DFT results

According to SevenNet-l3i5 (machine-learned potential), B31 NiSi (uniaxial strain ε = -1% along [100]) has a lowest ω_opt(Γ) (< 0 if imaginary) of 120.8 cm^-1.

According to r²SCAN+D3(BJ), PoTeSe₄ in P2/m has a lowest ω_opt(Γ) (< 0 if imaginary) of 15.03 cm^-1.

According to LC-ωPBE, CsRbPdCl₄ in Pmmm has a lowest ω_opt(Γ) (< 0 if imaginary) of 53.26 cm^-1.

According to GGA-PBEsol, CuBC4N4 in P-43m (-1.5% uniaxial strain along [001]) has a lowest ω_opt(Γ) (< 0 if imaginary) of 87.93 cm^-1, a mean high-frequency relative permittivity of 3.268, an isotropically averaged refractive index n(λ → ∞) of 1.808 and a double refraction (ne − no) of -0.017.